DFT results

Calculations on a stack of orthorhombic Hf0.5Zr0.5O2 between TiN(111) electrodes (int. 1) with DFT (r2SCAN) (remark: one small model of the interface) yield an areal density of Ti-O bonds from electrode to oxide of 22.6 per nm², a mean length of Ti-O bonds from electrode to oxide of 2.17 Å, an areal density of Ti-Zr bonds from electrode to oxide of 5.0 per nm² and a mean length of Ti-Zr bonds from electrode to oxide of 3.30 Å.

With DFT (r2SCAN), we obtain for a Ti₃AlC(001)/a-HfO₂/Ti₃AlC(001) stack (int. 2) (remark: one small model of the interface) an areal density of Ti-O bonds from electrode to oxide of 7.2 per nm² and a mean length of Ti-O bonds from electrode to oxide of 2.06 Å.

With DFT (r2SCAN), we obtain for a stack of monoclinic HfO2(010) between TiN(001) electrodes with 3.7 more O per nm² (int. 1) (remark: one small model of the interface) an areal density of Ti-O bonds from electrode to oxide of 11.2 per nm² and a mean length of Ti-O bonds from electrode to oxide of 1.94 Å.